HfZrS2Te2, Sc substituting for Hf in a sheet, 1 in 6 by DFT-HSE06 (remark: doubtful) → work function 5.59 eV
Ni7Cu2 (P-62m), (10-10) surface, 11.7 Å film by DFT-r2SCAN → surface energy 1.91 J m⁻²
Ta2Mo (P-3m1, #164), Zr replacing Ta (next to 6 Mo and 2 Ta), 1 out of 24 by DFT-HSE06 → density of states N(E) averaged over approximately EF ± 0.4 eV 0.814 states/eV per atom
Sn2Ge3 (I41), neutral Ge interstitial, 30-atom cell by optPBE-vdW → density of states N(E) averaged over approximately EF ± 0.4 eV 0.185 states/eV per atom
Sr2AsPF2 (Pm) by MS1 → density of states N(E) averaged over approximately EF ± 0.4 eV 0.152 states/eV per atom
MnTeMoO6, two-dimensional structure by DFT-r2SCAN → maximum local spin moment 4.351 μ_B
ZrZn3 (P63/mmc), (0001) surface, 8.6 Å film by MS-B86bl → density of states N(E) averaged over approximately EF ± 0.2 eV 0.500 states/eV per atom
RbAu3Si (R3, #146), neutral Au antisite on the Si site, 35-atom supercell by DFT-HSE06 → computed gap between the highest occupied and lowest unoccupied levels 0.000 eV
Sr7Ag3 (P63mc), Li substituting for Ag, 16.7% Li by HSE12s → density of states N(E) averaged over approximately EF ± 0.4 eV 0.814 states/eV per atom
Ag3As2O8 (P-1, #2), neutral Ag-site vacancy (4-fold site), relative to the pure elements, supercell of 26 atoms by DFT-r2SCAN → E_form 2.30 eV
SrMg6Al2 (P4/mmm, #123), K replacing Sr, 1 out of 4 by MS0 → substitution energy 1.46 eV
Zr5Ru(110) surface (P4/mmm, #123), film thickness 6.9 Å by DFT-HSE06 (remark: doubtful: it includes the strain energy of another functional's geometry) → surface energy 1.66 J m⁻²
Ti2PtSi2 (P4/mbm, #127), neutral Ti antisite on the Pt site, relative to the pure elements, supercell of 30 atoms by DFT-HSE06 (remark: doubtful: it includes the strain energy of another functional's geometry) → E_form 1.37 eV
V3Mo (Cmcm), (110) surface, 14.6 Å film by OFR2 → work function 4.05 eV
SrSc4Zn5 (P4/mmm, #123) by DFT-PBEsol → computed band-gap energy 0.00 eV
Fe5Pt4Pd(110) surface (P2/m, #10), film thickness 9.2 Å by HSE12s → net magnetic moment μ 1.89 Bohr magnetons per atom